Calculated properties

DFT (r2SCAN) predicts that a substitutional cadmium impurity at the yttrium site (Cd_{Y}) in YAG (YAG) (No. 230) (remark: this charge state isn't settled) has a distance between Cd and its nearest neighbor O in the +2 charge state of 2.25 Å and a magnitude of the Cd displacement from its lattice site for defect charge +2 of 0.31 Å.